Crystal, Case, Method, Remark, Shortest bond length F-Ta (to the surface) [Å], Longest bond length F-Ta (to the surface) [Å], Height above the adsorbate-free surface's top heavy atom [Å]
bare Ta(110), "F atom (bonded to 2 Ta of the surface) of reacted NF3 (split into N (on Ta) and 3 × F (on Ta)), coverage 0.81 per nm²", r2SCAN+rVV10, other products may be lower, 2.09, 2.14, 1.7